Computed values

compound & space group & method & remark & result \\
\hline
NaYbP$_2$S$_6$ & P$\bar{1}$, #2 & RPBE & - & net magnetization 0.10 μB per atom \\
cubic perovskite RbCaF$_3$ & - & PBE+D3 & - & single-crystal elastic constant C33 108 GPa; single-crystal elastic constant C44 20.1 GPa; single-crystal elastic constant C66 20.1 GPa \\
filled skutterudite PrFe$_4$P$_{12}$ & - & BLYP & 4f moments left out & net magnetization 0.00 μB per atom \\
NbCo3 & P63mc & DFT-r2SCAN & - & atomization energy per atom 5.19 eV per atom \\